Simulation summary

At the r2SCAN meta-GGA level, Au2Cu2Al3InTe8 (C2, #5) shows a mean distance from In to its 4 nearest neighbours of 2.795 Å and a mean distance from Al to its 4 nearest neighbours of 2.652 Å.
According to PBEsol0, Ba_Fr in FrK2F3 (P-3m1, #164) (1 out of 9) (remark: doubtful: the k-mesh, or the interpolation on it, may be too coarse) has a calculated widest gap near the Fermi level of 6.794 eV and a net spin moment of the cell of 1 μB.